Task: estimate the PBE+D3(BJ) result for ordered GaTe0.75Se0.25 (P3m1) (under uniaxial strain of +3% in the [0001] direction).
Answer: directional harmonic mean hole mass ⟨1/mh*⟩⁻¹ 0.204 m₀

Q: What does DFT-PBEsol give for Cd3 O8 Sc2 Sn1 (Cm) (under uniaxial strain of +3% in the [001] direction)?
A: The directional harmonic mean hole mass ⟨1/mh*⟩⁻¹ is 4.271 m₀, the strain energy is 3.383 meV atom⁻¹ and the stress along the uniaxial loading direction (positive for tension) is 2.803 GPa.

Task: estimate the DFT-PBEsol result for As1 B6 P3 Sb2 (Pm).
Answer: directional harmonic mean hole mass ⟨1/mh*⟩⁻¹ 0.261 m₀

Task: estimate the GLLB-SC result for B1 Mg1 Na1 O3 (C2/c) (remark: doubtful).
Answer: directional harmonic mean hole mass ⟨1/mh*⟩⁻¹ 2.430 m₀

Task: estimate the DFT-PBEsol result for Nb1 O5 Ta1 (Pmn2_1) ((001) biaxial strain, ε = -3%).
Answer: directional harmonic mean hole mass ⟨1/mh*⟩⁻¹ 2.148 m₀, strain energy 27.02 meV atom⁻¹ and direction-averaged in-plane stress σip (positive for tension) -11.02 GPa

Q: What does DFT (LDA) give for ordered HfS1.75Se0.25 (P3m1) (biaxially strained by -2.25% in the (0001) plane, cell otherwise fixed)?
A: The directional harmonic mean hole mass ⟨1/mh*⟩⁻¹ is 0.291 m₀.

Task: estimate the PW91 result for zinc-blende silicon carbide (under uniaxial strain of +1.5% in the [110] direction).
Answer: directional harmonic mean hole mass ⟨1/mh*⟩⁻¹ 0.499 m₀
Measurements on unstrained SiC (3C, F-43m) find a hole mass of 0.45 m_e.

Q: What does DFT-r2SCAN give for ordered Cd0.25Zn0.75Se0.25Te0.75 (P3m1)?
A: The directional harmonic mean hole mass ⟨1/mh*⟩⁻¹ is 0.307 m₀, the Voigt–Reuss–Hill shear modulus is 21.15 GPa, the Hill-averaged Young's modulus is 55.42 GPa, the stiffness matrix element C11 is 76.50 GPa and the stiffness matrix element C12 is 35.91 GPa.

Task: estimate the DFT-PBE result for Pb7S2Se5 (R-3m) (remark: doubtful).
Answer: directional harmonic mean hole mass ⟨1/mh*⟩⁻¹ 0.137 m₀

Q: What does MS2 give for TiGeSi2O8 (Imm2)?
A: The directional harmonic mean hole mass ⟨1/mh*⟩⁻¹ is 1.460 m₀.

Q: What does DFT-PBE give for In2Al3AsSb4 (Imm2)?
A: The directional harmonic mean hole mass ⟨1/mh*⟩⁻¹ is 0.071 m₀.

Q: What does DFT-PBE give for ReO3-type tungsten trioxide (under uniaxial strain of -1% in the [110] direction) (remark: doubtful)?
A: The directional harmonic mean hole mass ⟨1/mh*⟩⁻¹ is 1.732 m₀.

Task: estimate the rev-vdW-DF2 result for ordered KTa0.5Nb0.5O3 (R3m) ((0001) biaxial strain, ε = -1.5%) (remark: doubtful).
Answer: directional harmonic mean hole mass ⟨1/mh*⟩⁻¹ 1.509 m₀

Q: What does DFT-PBEsol give for kappa-alumina (biaxially strained by +2% in the (001) plane, cell otherwise fixed) (remark: doubtful)?
A: The directional harmonic mean hole mass ⟨1/mh*⟩⁻¹ is 1.453 m₀.

Task: estimate the GFN1-xTB (tight binding) result for B7 Ga1 N4 P4 (Pmm2).
Answer: directional harmonic mean hole mass ⟨1/mh*⟩⁻¹ 1.815 m₀

Q: What does GLLB-SC give for antifluorite Na2Se (Fm-3m) (remark: doubtful)?
A: The directional harmonic mean hole mass ⟨1/mh*⟩⁻¹ is 1.082 m₀.

Task: estimate the optB88-vdW result for Hf1 Li2 O6 W1 (R3) (at the lattice parameters of Li2TiWO6).
Answer: directional harmonic mean hole mass ⟨1/mh*⟩⁻¹ 2.198 m₀

Task: estimate the DFT-PBEsol result for thortveitite-type magnesium pyroarsenate.
Answer: directional harmonic mean hole mass ⟨1/mh*⟩⁻¹ 1.326 m₀

Q: What does r2SCAN+rVV10 give for monoclinic copper germanium sulfide?
A: The directional harmonic mean hole mass ⟨1/mh*⟩⁻¹ is 0.280 m₀.

Q: What does revPBE+D3(BJ)-ATM give for Ge1 N2 O1 Si1 (P2_1) ((100) biaxial strain, ε = +0.75%)?
A: The directional harmonic mean hole mass ⟨1/mh*⟩⁻¹ is 1.926 m₀, the strain energy is 0.916 meV atom⁻¹ and the direction-averaged in-plane stress σip (positive for tension) is 1.583 GPa.

Q: What does r2SCAN+D3(BJ) give for B3 Ga1 N3 P1 (Pmm2) (remark: doubtful)?
A: The directional harmonic mean hole mass ⟨1/mh*⟩⁻¹ is 0.588 m₀.

Q: What does DFT-PBEsol give for InGaAl2N4 (Pm) (+2.25% biaxial strain in the (010) plane, other dimensions held)?
A: The directional harmonic mean hole mass ⟨1/mh*⟩⁻¹ is 0.468 m₀, the strain energy is 15.27 meV atom⁻¹ and the direction-averaged in-plane stress σip (positive for tension) is 8.928 GPa.

Q: What does optB88-vdW give for galena (lead sulfide)?
A: The directional harmonic mean hole mass ⟨1/mh*⟩⁻¹ is 0.157 m₀ and the maximum phonon frequency at Γ (simulation cell) is 207.6 1/cm.
In the lab, it shows a hole mass of 0.1 m_e.

Task: estimate the DFT-PBEsol result for ordered ZnSe0.5Te0.5 (Pm).
Answer: directional harmonic mean hole mass ⟨1/mh*⟩⁻¹ 0.196 m₀

Task: estimate the DFT-PBE result for ordered Sc0.5Al0.5N (R-3m).
Answer: directional harmonic mean hole mass ⟨1/mh*⟩⁻¹ 0.478 m₀

Task: estimate the DFT-PBEsol result for rock-salt calcium selenide (Fm-3m).
Answer: directional harmonic mean hole mass ⟨1/mh*⟩⁻¹ 0.374 m₀

Task: estimate the DFT-PBEsol result for Al5P2As3 (R3m) (on the lattice of Ga5P2As3).
Answer: directional harmonic mean hole mass ⟨1/mh*⟩⁻¹ 0.310 m₀

Task: estimate the mBJ result for P1 Pb1 S3 (P2_1/c).
Answer: directional harmonic mean hole mass ⟨1/mh*⟩⁻¹ 1.015 m₀

Task: estimate the DFT-PBEsol result for YGaAl2N4 (P-42m).
Answer: directional harmonic mean hole mass ⟨1/mh*⟩⁻¹ 1.596 m₀, Voigt–Reuss–Hill shear modulus 58.73 GPa, Hill-averaged Young's modulus 157.5 GPa, stiffness matrix element C11 215.8 GPa and stiffness matrix element C12 137.2 GPa

Task: estimate the TPSS result for Al3 B3 N5 P1 (P3m1).
Answer: directional harmonic mean hole mass ⟨1/mh*⟩⁻¹ 0.129 m₀

Task: estimate the DFT-PBEsol result for cubic perovskite PbSnO3 (Pm-3m) (-1% uniaxial strain along [001]) (remark: doubtful).
Answer: directional harmonic mean hole mass ⟨1/mh*⟩⁻¹ 1.408 m₀

Task: estimate the DFT-r2SCAN result for Na2Si2O5 (Ccc2) (+0.5% biaxial strain in the (001) plane) (remark: doubtful).
Answer: directional harmonic mean hole mass ⟨1/mh*⟩⁻¹ 3.878 m₀